{"compound": "Li2CdSnSe4", "space_group": "I-42m", "method": "r2SCAN+rVV10", "formation enthalpy [eV/atom]": -0.91}
{"compound": "ZrZn₂Ge", "space_group": "P4/mmm", "method": "r2SCAN meta-GGA", "mean atomic volume [Å^3/atom]": 16.4}
{"compound": "Fe₄Co₅Ge", "space_group": "C2/m", "method": "r2SCAN meta-GGA", "formation enthalpy [eV/atom]": -0.21}
{"compound": "ZnBe₂Te₃", "space_group": "Cc", "method": "derived from HSE06, and from the study of doping limits (r2SCAN+rVV10, against HSE06's band edges)", "width of the Fermi-level window between the doping limits [eV]": 2.73}
{"compound": "Tc₃Fe₁₃", "space_group": "Amm2", "method": "r2SCAN meta-GGA", "formation enthalpy [eV/atom]": 0.06}
{"compound": "germanium monoselenide (GeSe)", "space_group": "Cmcm", "method": "r2SCAN+D4", "ρ_calc [g/cm³]": 5.47, "energy above the convex hull of competing phases [meV per atom]": 73, "experimental value": "GeSe (Pnma): density 5.6 g/cm³"}
{"compound": "base-centered orthorhombic (BCO) nickel titanium", "system": "(130) face, spin-unpolarized", "method": "r2SCAN meta-GGA", "workfunction [eV]": 3.92}
{"compound": "BaHfN₂", "space_group": "P4/nmm", "system": "gap: HSE06, wavelength: 589, thickness: 500", "method": "r2SCAN+rVV10 with independent particles and HSE06's gap, at long wavelengths", "zero-frequency IPA refractive index n(0)": 2.50, "long-wavelength birefringence in the independent-particle approximation": 0.121}